1. C₂H₂ on fluorinated m-HfO₂(1̄11), surface F density 18.3 × 10¹⁴ cm⁻², coverage 0.76 per nm², intact: rev-vdW-DF2//r2SCAN+rVV10 (remark: not checked against measurements; the surface is metastable, as it has a lower form) binding energy to the surface (negative if bound) -0.27 eV
2. HfCl₄ on a clean germanium (100) surface, p(2×2) reconstruction with asymmetric (buckled) dimers, coverage 0.78 per nm², intact: r2SCAN+rVV10 (remark: this method missed its lab check) binding energy to the surface (negative if bound) -1.16 eV
3. HCl on an otherwise clean Ni(100) surface, coverage 1.04 per nm², intact: r2SCAN+rVV10 (remark: this method missed its lab check; at best metastable, as a reacted form is lower in r2SCAN+rVV10) binding energy to the surface (negative if bound) -0.47 eV
4. MoI₃ adsorbed on the (110) facet of Mo₃Si with Si as the terminating layer: RPBE//rev-vdW-DF2 (remark: the same calculation in rev-vdW-DF2 missed its lab check) ΔE_ads (negative for stable adsorption) -3.32 eV, reaction energy of formation from solid molybdenum, gaseous HI and gaseous H₂ -2.97 eV
5. trisilylamine adsorbed on bare NiSi(010), in the setting Pnma, whose b is the shortest axis, coverage 0.89 per nm², intact: r2SCAN+rVV10 (remark: not checked against measurements; partly dissociated, with a bond stretched by over 18%; the thin slab distorts; the surface is metastable, as it has a lower form; at best metastable, as a reacted form is lower in r2SCAN+rVV10) binding energy to the surface (negative if bound) -2.01 eV
6. Ni(CO)₄ adsorbate on the NiAl(110) slab with mixed Al–Ni termination and a pre-existing adlayer of 4.3 CO units per nm², 0.94 nm² cell: r2SCAN+rVV10//rev-vdW-DF2 (remark: the same calculation in rev-vdW-DF2 missed its lab check on clean surfaces; an adsorbed state may be short-lived; it may split as it lands) ΔE_ads (negative for stable adsorption) -0.69 eV, E_ads − E_ads(clean surface), positive if weaker 0.10 eV
7. SnCl4 adsorbed on α-cristobalite SiO2(101) with 4.9 single silanols per nm², coverage 0.61 per nm², intact: HSE06-D3//r2SCAN+rVV10 (remark: the same calculation in r2SCAN+rVV10 missed its lab check) binding energy to the surface (negative if bound) -0.69 eV
8. NO adsorbed on fluorinated α-Al2O3(0001), with 15.3 bridging F per nm², coverage 0.73 per nm², intact: r2SCAN+rVV10 (remark: not checked against measurements) binding energy to the surface (negative if bound) -0.12 eV
9. SiI₃OC(CH₃)(CHC(CH₃)(O)) surface species on Co/Si-terminated CoSi(100): RPBE//rev-vdW-DF2 (remark: the same calculation in rev-vdW-DF2 missed its lab check; a lower, chelated state may have been missed) ΔE_ads (negative for stable adsorption) -0.33 eV, formation energy relative to CH₄(g), H₂O(g), SiH₄(g), HI(g) and H₂(g) 4.10 eV
10. H on Br-saturated Si(100)-2×1 (one Br per dimer atom), coverage 0.85 per nm²: ωB97M-V//r2SCAN+rVV10 (remark: not checked against measurements; a bond of the surface opens) binding energy to the surface (negative if bound) -1.20 eV, ΔE_ads relative to ½ H₂(g) 1.15 eV
11. InCl₃ adsorbed on monolayer MoS₂ (freestanding), coverage 0.72 per nm², intact: r2SCAN+rVV10 (remark: not checked against measurements; counts from the monomer, though the vapour can be largely dimers) binding energy to the surface (negative if bound) -0.79 eV
12. HfCl₄ on hydroxylated β-Ga₂O₃(010) (5.8 terminal and 5.8 bridging OH per nm²), coverage 0.73 per nm², intact: HSE06-D3//r2SCAN+rVV10 (remark: not checked against measurements) binding energy to the surface (negative if bound) -2.64 eV
13. NH3 adsorbed on chlorinated rutile TiO2(110), with 2.6 terminal Cl and 2.6 bridging Cl per nm², coverage 0.87 per nm², intact: HSE06-D3//r2SCAN+rVV10 (remark: not checked against measurements; depends on the slab's thickness) binding energy to the surface (negative if bound) -1.63 eV
14. (3-aminopropyl)triethoxysilane adsorbed on 4H-SiC(0001), with one OH on each top Si atom, coverage 0.56 per nm², intact: HSE06-D3//r2SCAN+rVV10 (remark: not checked against measurements; an idealized termination) binding energy to the surface (negative if bound) -1.19 eV
15. MoF₆ on NH-terminated TiN(111), with 1 ML NH in the next-layer N sites, coverage 1.08 per nm², intact: r2SCAN+rVV10 (remark: not checked against measurements; an idealized termination) binding energy to the surface (negative if bound) -2.10 eV
16. AlMe3 adsorbed on a free monolayer of h-BN, coverage 0.74 per nm², intact: rev-vdW-DF2//r2SCAN+rVV10 (remark: not checked against measurements; counts from the monomer, though the vapour can be largely dimers) binding energy to the surface (negative if bound) -0.52 eV
17. B₂H₆ on bare C54-phase TiSi₂(001), coverage 0.64 per nm², intact: RPBE (remark: not checked against measurements; the thin slab distorts; the surface is metastable, as it has a lower form; at best metastable, as a reacted form is lower in r2SCAN+rVV10) binding energy to the surface (negative if bound) -0.13 eV
18. Ti(OEt)4 adsorbed on bare Cu(111), coverage 0.67 per nm², intact: vdW-DF2 (remark: the same calculation in r2SCAN+rVV10 missed its lab check; counts from the monomer, though the vapour can be largely dimers) binding energy to the surface (negative if bound) -0.90 eV
19. AlMe2Cl adsorbed on GaN(10-10), with one NH2 on each top Ga and one H on each top N, coverage 1.01 per nm², intact: ωB97M-V//r2SCAN+rVV10 (remark: not checked against measurements; counts from the monomer, though the vapour can be largely dimers) binding energy to the surface (negative if bound) -1.99 eV
20. ZnMe2 adsorbed on Si0.5Ge0.5(100)-(2×1), with one H on each dimer atom, coverage 0.82 per nm², intact: HSE06-D3//r2SCAN+rVV10 (remark: not checked against measurements; one random arrangement of the alloy; at best metastable, as a reacted form is lower in r2SCAN+rVV10) binding energy to the surface (negative if bound) -0.51 eV
21. CH3 adsorbed on Mo(321): optB88-vdW//rev-vdW-DF2 (remark: the same calculation in rev-vdW-DF2 missed its lab check) ΔE_ads (negative for stable adsorption) -2.76 eV, formation energy w.r.t. CH₄(g) + H₂(g) -0.35 eV
22. SiMe3(NHSiMe3) adsorbed on bare MgO(100), coverage 0.71 per nm², intact: RPBE-D3//r2SCAN+rVV10 (remark: not checked against measurements) binding energy to the surface (negative if bound) -1.04 eV
23. InMe3 adsorbed on fluorinated wurtzite ZnO(10-10), with 11.9 F per nm², coverage 0.75 per nm², intact: r2SCAN+rVV10 (remark: not checked against measurements; partly dissociated, with a bond stretched by over 18%; the surface is metastable, as it has a lower form; at best metastable, as a reacted form is lower in r2SCAN+rVV10; a bond of the surface opens) binding energy to the surface (negative if bound) -1.47 eV
24. cyclic C(CHCH₂)CHCHCHCHCH adsorbed on the Ru(0001) surface: r2SCAN+rVV10//rev-vdW-DF2 (remark: the same calculation in rev-vdW-DF2 missed its lab check) ΔE_ads (negative for stable adsorption) -4.32 eV, formation energy w.r.t. CH₄(g) + H₂(g) 5.81 eV